Simulation summary

Within r²SCAN, with the LDA for the positron, L10 FeNi in #123 is found to have a positron lifetime in the perfect crystal of 98 ps.